Relaxed structures from a DFT study of an N vacancy near the interface of SiO2 on GaN(1-100)

They can include metastable forms and reference structures, such as a clean host or a free molecule. Learned potentials proposed many of the starting structures, and made any amorphous part.

A periodic cell (Ga160H8N159O140Si70, charge +1), relaxed in HSE06:
537
Lattice="12.7344 10.3688 0 -12.7344 10.3688 0 -0.7418 0.9081 25.2844" pbc="T T T"
N -1.84 4.7 0.42
N -1.84 15.071 0.424
Ga -1.83 2.725 0.594
N 4.573 4.835 0.638
Ga -1.802 7.936 0.649
Ga 1.394 8.046 0.603
N -11.272 10.035 0.608
N 1.462 10.035 0.609
Ga -1.829 13.099 0.597
N 4.573 15.204 0.636
Ga 1.393 18.413 0.606
Ga 1.405 2.792 0.688
N -5.021 4.608 0.703
N 1.397 4.746 0.673
Ga -4.999 8.018 0.697
Ga 7.736 8.017 0.703
N -1.882 9.889 0.651
N 10.852 9.889 0.651
Ga 1.404 13.165 0.692
N -5.021 14.979 0.706
N 1.395 15.116 0.677
Ga -1.802 18.304 0.657
Ga -8.184 8.055 0.807
Ga 4.549 8.055 0.812
N -8.112 10.01 0.834
N 4.618 10.009 0.838
Ga -8.14 13.246 0.806
Ga 4.591 13.247 0.808
N -5.036 9.986 0.911
N 7.695 9.986 0.913
Ga -5.003 13.067 0.943
Ga 7.729 13.063 0.941
Ga -0.215 0.237 1.497
Ga -3.397 5.36 1.539
Ga -0.253 5.422 1.461
Ga -0.215 10.61 1.492
Ga -3.396 15.733 1.546
Ga -0.253 15.794 1.473
N -0.223 2.188 1.576
Ga 2.969 5.478 1.594
N -3.389 7.31 1.628
N -0.185 7.375 1.588
N -0.224 12.557 1.58
Ga 2.968 15.849 1.597
N -3.393 17.681 1.632
N -0.184 17.747 1.594
Ga -6.565 5.424 1.651
Ga 6.171 5.425 1.654
N -6.574 7.368 1.69
N 2.913 7.42 1.684
N 6.156 7.368 1.694
Ga -9.748 10.649 1.693
Ga -3.387 10.583 1.721
Ga 9.346 10.58 1.722
Ga 2.984 10.651 1.695
N -3.33 12.525 1.729
N 9.403 12.525 1.726
N -9.752 12.601 1.688
N 2.98 12.6 1.692
N 2.919 17.79 1.678
Ga -6.588 10.636 1.838
Ga 6.145 10.636 1.84
N -6.62 12.574 1.838
N 6.111 12.574 1.838
N -0.229 4.786 3.347
Ga -0.224 2.82 3.411
N -3.387 4.775 3.418
N 2.97 4.812 3.439
Ga -0.202 8.01 3.411
N -0.207 9.97 3.376
Ga -0.224 13.194 3.417
N -3.386 15.144 3.422
N -0.23 15.155 3.355
N 2.97 15.179 3.44
Ga -0.203 18.378 3.426
N -0.207 20.345 3.379
Ga -3.367 2.82 3.517
Ga 2.97 2.853 3.503
Ga -9.793 8.026 3.503
Ga -6.578 7.999 3.523
Ga -3.393 7.973 3.454
Ga 2.942 8.027 3.507
Ga 6.157 7.999 3.527
Ga 9.35 7.972 3.467
N -3.38 9.928 3.528
N 9.35 9.932 3.528
N -9.768 9.984 3.503
N 2.961 9.981 3.508
Ga -3.363 13.193 3.521
Ga 2.965 13.223 3.507
N -6.582 15.171 3.498
N 6.153 15.171 3.497
N -6.584 9.949 3.614
N 6.145 9.949 3.616
Ga -6.584 13.222 3.608
Ga 6.147 13.221 3.608
Ga -1.789 5.412 4.329
Ga 1.35 5.424 4.326
Ga -1.789 15.791 4.346
Ga 1.351 15.801 4.341
N -1.774 2.187 4.411
N 1.357 2.212 4.381
Ga -4.967 5.42 4.388
Ga 4.548 5.442 4.401
N -8.193 7.389 4.427
N -4.967 7.366 4.423
N -1.771 7.364 4.382
N 1.34 7.377 4.426
N 4.533 7.387 4.43
N 7.761 7.368 4.425
Ga -11.381 10.619 4.371
Ga -1.769 10.595 4.372
Ga 1.348 10.616 4.369
Ga 10.962 10.593 4.38
N -1.773 12.546 4.416
N 1.354 12.569 4.386
N 7.774 12.558 4.449
Ga -4.965 15.792 4.391
Ga 4.546 15.812 4.402
N -1.778 17.741 4.391
N 1.356 17.752 4.416
Ga -8.194 10.617 4.458
Ga -4.964 10.599 4.452
Ga 4.538 10.618 4.46
Ga 7.768 10.597 4.453
N -8.196 12.573 4.46
N -4.958 12.557 4.45
N 4.535 12.571 4.461
Ga -1.794 2.824 6.233
Ga 1.365 2.829 6.216
N -4.969 4.789 6.233
N -1.792 4.805 6.197
N 1.361 4.809 6.192
N 4.557 4.799 6.241
Ga -1.8 8.013 6.193
N -1.772 9.947 6.228
N -11.366 9.98 6.214
N 1.354 9.954 6.222
N 10.951 9.969 6.224
Ga -1.794 13.205 6.236
Ga 1.362 13.21 6.219
N -4.972 15.156 6.235
N -1.797 15.158 6.201
N 1.363 15.163 6.194
N 4.559 15.166 6.241
Ga -1.78 18.381 6.233
Ga 1.371 18.39 6.25
Ga -8.186 8.019 6.266
Ga -4.976 8.012 6.253
Ga 1.35 8.008 6.251
Ga 4.539 8.02 6.264
Ga 7.755 8.012 6.259
N -8.186 9.971 6.276
N -4.968 9.96 6.277
N 4.538 9.967 6.278
N 7.757 9.965 6.278
Ga -8.179 13.211 6.273
Ga -4.966 13.202 6.271
Ga 4.55 13.212 6.274
Ga 7.764 13.2 6.269
Ga -0.215 5.402 7.132
Ga 2.957 5.429 7.142
N -9.785 12.572 7.146
N 2.945 12.56 7.147
Ga -0.216 15.801 7.147
Ga 2.951 15.805 7.138
N -0.215 2.202 7.154
Ga -3.382 5.416 7.156
N -6.576 7.379 7.166
N -3.34 7.372 7.157
N 2.92 7.384 7.206
N 6.137 7.38 7.168
Ga -9.785 10.611 7.162
Ga -6.582 10.609 7.162
Ga -3.373 10.607 7.16
Ga -0.206 10.616 7.157
Ga 2.947 10.608 7.167
Ga 6.149 10.608 7.162
Ga 9.362 10.607 7.156
N -6.569 12.566 7.164
N -3.373 12.559 7.182
N -0.216 12.56 7.158
N 6.161 12.566 7.164
N 9.358 12.569 7.181
Ga -6.568 15.797 7.152
Ga -3.377 15.794 7.154
Ga 6.164 15.796 7.151
N -3.371 17.746 7.157
N -0.199 17.753 7.203
N 2.955 17.758 7.201
Ga -0.206 20.974 7.157
Ga -0.222 2.835 8.978
N -3.378 4.789 8.995
N -0.218 4.824 8.974
N 2.957 4.797 8.97
Ga -6.59 8.017 9.005
Ga -3.363 8.024 8.987
Ga 6.146 8.018 9.006
N -9.778 9.976 8.99
N -6.586 9.967 8.982
N -3.377 9.973 8.988
N -0.201 9.958 8.985
N 2.956 9.971 8.993
N 6.145 9.967 8.983
N 9.355 9.978 8.988
Ga -9.77 13.204 8.97
Ga -6.566 13.211 8.993
Ga -3.39 13.207 9.021
Ga -0.223 13.213 8.982
Ga 2.961 13.209 8.969
Ga 6.165 13.211 8.992
Ga 9.342 13.203 9.021
N -6.562 15.164 8.991
N -3.379 15.155 8.996
N -0.22 15.165 8.989
N 2.954 15.165 8.97
N 6.172 15.165 8.991
Ga -3.362 18.389 8.987
N -0.204 20.341 8.989
Ga 2.965 8.032 9.061
Ga -0.179 18.389 9.056
Ga 2.957 18.397 9.057
Ga -0.161 8.049 9.159
N -1.796 2.212 9.936
N 1.368 2.188 9.858
Ga -4.968 5.406 9.937
Ga 4.564 5.44 9.877
Ga 1.382 5.451 9.909
N -4.96 7.361 9.854
N -1.772 7.368 9.94
N 7.766 7.362 9.857
Ga -11.355 10.584 9.936
Ga -8.182 10.595 9.907
Ga -4.998 10.628 9.874
Ga -1.796 10.617 9.913
Ga 1.393 10.592 9.944
Ga 4.556 10.598 9.909
Ga 7.739 10.626 9.873
Ga 10.948 10.613 9.908
N 1.368 12.547 9.861
N -8.166 12.556 9.865
N -4.99 12.582 9.949
N -1.797 12.569 9.938
N 4.565 12.557 9.865
N 7.742 12.583 9.949
Ga -4.962 15.777 9.936
Ga 1.371 15.828 9.907
Ga 4.558 15.811 9.874
N -1.78 17.741 9.949
Ga -1.809 5.408 9.953
N -8.181 7.393 9.975
N 4.549 7.391 9.977
Ga -1.804 15.787 9.951
N 1.41 7.398 10.081
N 1.402 17.773 10.076
Ga 1.377 2.87 11.641
Ga -4.961 8.036 11.642
Ga 7.776 8.037 11.644
Ga 1.377 13.245 11.64
N 1.362 4.836 11.713
N 4.563 4.803 11.676
N -8.2 9.96 11.724
N -5.009 9.98 11.668
N -1.781 9.952 11.72
N 4.532 9.96 11.725
N 7.722 9.982 11.668
N 10.95 9.959 11.72
Ga -8.178 13.214 11.667
Ga 4.555 13.217 11.666
N 1.362 15.205 11.714
N 4.562 15.173 11.675
Ga -1.791 2.849 11.78
N -4.945 4.777 11.794
N -1.824 4.801 11.798
Ga -8.159 8.025 11.843
Ga -1.774 8.008 11.788
Ga 4.58 8.026 11.846
N -11.348 9.936 11.756
N 1.385 9.931 11.758
Ga -5.019 13.205 11.814
Ga -1.791 13.222 11.779
Ga 7.714 13.203 11.814
N -4.944 15.146 11.795
N -1.827 15.168 11.801
Ga -1.775 18.378 11.773
Ga 1.412 18.385 12.015
Ga 1.425 8.02 12.055
N -9.783 12.597 12.514
N 2.95 12.596 12.514
N -0.163 2.15 12.611
N -6.481 7.333 12.6
N 6.252 7.333 12.603
N -3.41 7.421 12.64
Ga -3.409 10.584 12.59
Ga 9.326 10.583 12.589
N -3.393 12.516 12.636
N -0.163 12.517 12.611
N 9.34 12.518 12.636
N -3.412 17.794 12.644
Ga 2.989 5.407 12.655
Ga -6.599 10.546 12.663
Ga 6.137 10.547 12.664
Ga -9.772 10.615 12.715
Ga -0.201 10.552 12.695
Ga 2.966 10.621 12.718
N -6.64 12.509 12.721
N 6.093 12.509 12.72
Ga -6.584 15.745 12.651
Ga -0.212 15.742 12.749
Ga 6.146 15.746 12.65
Ga 2.985 15.783 12.653
Ga -0.201 20.916 12.691
Ga -3.393 5.439 12.813
Ga -0.21 5.368 12.751
Ga -3.39 15.814 12.813
N -0.239 7.323 12.907
N -0.241 17.696 12.903
N 3.102 7.368 13.102
N 3.103 17.74 13.098
H -3.364 12.786 13.619
H 9.368 12.786 13.619
O 2.878 4.443 14.15
O 2.885 14.815 14.148
Si 0.039 2.761 14.245
O -0.182 4.34 14.246
Si -6.36 7.964 14.247
Si 6.375 7.965 14.25
O -6.632 9.533 14.178
O 6.093 9.533 14.179
O -3.568 9.771 14.18
O 9.158 9.775 14.181
H -9.846 10.279 14.197
H 2.878 10.271 14.196
Si 0.039 13.133 14.244
Si -9.841 13.228 14.159
Si 2.895 13.231 14.159
O -0.183 14.711 14.245
O -6.75 14.773 14.174
O 5.988 14.773 14.173
Si -3.516 8.18 14.25
O -0.224 9.611 14.26
Si -6.978 13.205 14.329
Si 5.756 13.205 14.328
Si -3.517 18.552 14.251
O -0.226 19.985 14.261
Si -0.585 8.077 14.518
Si -0.584 18.449 14.512
O -3.266 5.047 14.588
O -3.274 15.416 14.589
O 1.508 2.296 14.774
O -8.463 12.719 14.81
O 1.509 12.668 14.775
O 4.272 12.719 14.809
O -7.522 7.073 14.929
O 5.213 7.073 14.933
Si 3.639 7.481 14.891
O -4.903 7.598 14.877
O 7.83 7.603 14.881
O -2.129 7.755 14.929
Si 3.638 17.852 14.883
O -2.129 18.129 14.93
O -1.084 1.934 15.052
O -1.081 12.301 15.052
O -6.072 12.525 15.442
O 6.662 12.524 15.441
O -9.033 8.915 15.678
O 3.698 8.915 15.681
O 2.852 6.448 15.84
O 0.161 7.388 15.759
O 2.852 16.82 15.834
O 0.16 17.759 15.756
Si -3.377 4.721 16.16
Si -3.38 15.09 16.16
O -4.838 4.143 16.493
O -4.84 14.513 16.499
Si -1.369 2.306 16.596
O -2.351 3.553 16.591
Si -1.371 12.674 16.594
O -2.355 13.919 16.586
Si -5.47 13.085 16.829
Si 7.267 13.084 16.825
O 8.248 11.867 17.145
O -4.492 11.866 17.151
O 0.031 2.728 17.264
O -3.133 5.882 17.253
Si -8.835 9.162 17.286
Si 3.898 9.164 17.29
O 0.027 13.097 17.265
O -3.131 16.248 17.256
Si 0.097 7.586 17.381
O -1.965 11.412 17.398
O 10.773 11.413 17.401
Si 0.096 17.956 17.376
Si 2.786 6.414 17.473
Si 2.786 16.784 17.466
O 0.4 9.16 17.586
O -9.942 10.289 17.641
O 2.792 10.291 17.644
O 0.399 19.53 17.585
O 1.246 6.585 17.927
O 1.246 16.955 17.922
O -9.103 7.706 17.955
O 3.63 7.707 17.959
O -7.452 9.63 18.008
O 5.283 9.63 18.009
O -6.437 13.346 18.076
O 6.304 13.345 18.075
O 3.417 15.466 18.144
O 3.419 5.097 18.15
O -1.254 7.285 18.185
Si -3.372 11.459 18.195
Si 9.363 11.459 18.195
O -1.253 17.654 18.185
Si -11.292 9.987 18.482
Si 1.442 9.988 18.484
Si -2.621 6.548 18.627
Si -2.62 16.917 18.627
Si 0.438 2.507 18.809
O -3.7 10.037 18.8
O 9.031 10.037 18.797
Si 0.436 12.877 18.81
O 1.652 3.464 19.115
O -3.792 7.529 19.14
O -11.916 11.337 19.058
O 0.814 11.337 19.059
O 1.653 13.831 19.114
O -3.792 17.897 19.139
Si 3.104 4.037 19.343
O -3.308 12.613 19.328
O 9.425 12.612 19.328
Si 3.105 14.406 19.338
O -8.576 13.199 19.399
O 4.161 13.2 19.391
Si -6.993 12.944 19.528
Si 5.742 12.944 19.525
Si -7.104 9.862 19.602
Si 5.631 9.861 19.603
O 1.847 9.012 19.679
O 1.849 19.38 19.677
O -0.776 2.939 19.761
Si -4.179 8.918 19.84
Si 8.556 8.917 19.839
O -6.691 11.402 19.835
O 6.043 11.401 19.834
O -0.775 13.309 19.764
O -2.304 5.615 19.936
O -2.304 15.986 19.939
O -5.792 9 20.046
O 6.943 8.999 20.046
Si -2.13 2.4 20.427
Si -2.131 12.772 20.429
O -8.419 9.582 20.526
O 4.315 9.582 20.526
O -6.339 13.795 20.748
O 6.395 13.794 20.745
O 3.117 4.704 20.804
Si -9.812 8.792 20.841
Si 2.923 8.793 20.842
O 3.121 15.073 20.799
O 3.329 7.256 20.933
O 3.33 17.624 20.931
O -1.837 11.293 20.971
O 10.899 11.29 20.968
O -4.567 5.334 21.163
O 5.479 5.823 21.234
O -3.31 9.114 21.21
O 9.425 9.114 21.208
O -4.568 15.705 21.166
O 5.481 16.192 21.233
Si -2.968 5.085 21.323
Si -2.969 15.457 21.326
O -2.636 3.507 21.481
Si 3.882 5.898 21.532
O -2.637 13.878 21.482
Si -6.041 15.162 21.548
Si 6.694 15.161 21.546
Si 3.883 16.266 21.53
O -0.676 8.996 21.781
Si -2.021 9.92 21.795
O -0.677 19.363 21.782
Si -2.02 20.288 21.794
O -10.674 9.168 22.144
O 2.061 9.17 22.145
O -2.39 5.764 22.713
O -2.391 16.134 22.716
Si 0.583 9.299 22.791
Si 0.583 19.665 22.792
O 3.487 5.795 23.112
O -12.423 10.879 23.126
O 0.311 10.881 23.127
O 3.489 16.161 23.109
O -6.029 15.055 23.174
O 6.708 15.052 23.171
O -2.212 10.421 23.314
O 10.521 10.422 23.312
O -4.523 11.043 23.838
O 8.209 11.04 23.84
O -7.307 11.071 23.9
O 5.424 11.068 23.902
O -10.106 11.261 23.858
O 2.627 11.26 23.86
O -4.462 6.61 23.964
O -4.463 16.981 23.965
Si -2.857 6.463 24.105
O -7.103 6.818 24.145
O 5.629 6.821 24.147
Si -2.857 16.834 24.109
O 0.555 8.437 24.154
O 0.556 18.805 24.156
Si -5.833 5.855 24.256
Si -2.99 11.403 24.29
Si 9.743 11.4 24.291
Si -11.639 11.659 24.268
Si 1.095 11.661 24.268
Si -5.834 16.227 24.258
O -2.647 2.593 24.373
O 0.789 2.851 24.374
Si 4.039 6.619 24.373
O -2.287 7.916 24.381
O -2.643 12.963 24.376
O 0.788 13.221 24.378
Si 4.039 16.987 24.37
O -2.289 18.288 24.384
O -9.257 8.095 24.53
O 3.47 8.093 24.537
H -5.69 8.731 24.468
H 7.033 8.732 24.473
Si -8.704 11.669 24.509
Si 4.028 11.668 24.511
Si -5.875 11.539 24.551
Si 6.857 11.535 24.553
O -8.657 13.261 24.554
O 4.074 13.26 24.556
O -5.783 13.109 24.668
O 6.946 13.107 24.666
H 0.69 5.987 24.991
H 0.685 16.359 24.996
